crystal & case & functional & mean length of the O-Cu bonds to the surface [Å] & mean Bader charge of a molecule's largest adsorbed fragment [e] & change in the cell's dipole moment from the uninhibited surface (positive if its positive end points outward) [e Å] \\
\hline
pristine Cu(111) & full inhibitor layer of butanoic acid (bound by nPrCOOH → C4H7O2* + ½ H2), 1.48 nm² cell, 6.1 molecules per nm² & r2SCAN+rVV10 & 2.04 & -0.65 & 1.12 \\
Cu₂O(100) slab with 5.6 bridge-bonded OH per nm² (native Cu oxide model) & full inhibitor layer of acetic acid (bound by AcOH + OH* → C2H3O2* + H2O), 1.43 nm² cell, 5.6 molecules per nm² & r2SCAN+rVV10 & 1.87 & -0.66 & -0.19 \\